First-principles data

r²SCAN ΔSCF on r²SCAN+rVV10 geometries predicts that a Cl atom (bonded to Al of the surface) of reacted SiMeCl3 (split into CH3Cl2Si (on Al and O) and Cl (on Al)) on bare alpha-Al2O3 (0001) (at a coverage of 0.73/nm²) (remark: its lab check passed, but had no case like this; other products may be lower) has a Cl 2p3/2 binding energy (referenced to the vacuum level of the adsorbate-free surface, calibrated to one measured line) of 203.01 eV.